Compound; Symmetry; Case; Functional; Remark; Result
Fe-Co-Pt compound FeCoPt2; I4/mmm; B_i⁰, 32-atom simulation cell; DFT (r2SCAN); -; maximum change in position of a host atom 0.150 angstrom
Pt-Ni-Sn compound PtNi6Sn; P-6m2; V_Ni⁰ (site 2 of 2), 24-atom simulation cell; DFT (r2SCAN); -; "average outward displacement of the defect's nearest neighbors -0.015 angstrom; maximum change in position of a host atom 0.168 angstrom"
Sc-Rh-In compound Sc5RhIn4; P4/mmm; (101) slab, 12.5 Å thick layer; hybrid DFT (HSE06); -; "density of states N(E) averaged over approximately EF ± 0.2 eV 0.412 states/eV per atom; maximum local spin moment 0.519 μ_B"
Ba2Ir2BGe2(010) surface; C2/m; 8.6 Å thick layer; DFT (PBEsol); -; surface energy 1.19 J/m^2
Fe14GaGe; Cmmm; neutral Fe vacancy (site 1 of 6), 32-atom cell; r2SCAN+rVV10; -; "density of states N(E) averaged over approximately EF ± 0.4 eV 0.597 states/eV per atom; degree of spin polarisation around EF -41.44 %; net magnetic moment of the simulation cell (spin only) 70.67 μ_B; maximum local spin moment 2.948 μ_B"
RbMoTeO6; P312; (11-20) surface, 5.3 Å film; TM; doubtful: the cell's symmetry or starting geometry may have kept it from a lower structure; WF 4.94 eV
strontium magnesium zinc germanide SrMgZn2Ge2; P-3m1; (11-20) slab, 6.4 Å thick layer; GAM; -; calculated band gap 0.00 eV
Ag2BrI; P6_3mc; two-dimensional structure, N = 2 layers; PET-OMAD-S+D3(BJ) (machine-learned potential); -; energy of cleavage 0.46 J/m^2